Computed values

At the r2SCAN molecular dynamics level, the recoil ejection of S from the surface of reconstructed clean monoclinic HfO$_2$(001) after replacing O with S at a density of 2.8 per nm² (kick along the outward normal to the S atom, which has 2 S-Hf bonds to the surface and is outermost, 1.06 nm² cell at 0 K, one trajectory after a recoil of 8.662 eV) shows a rise of the S (at 92.17 fs) of 3.52 Å.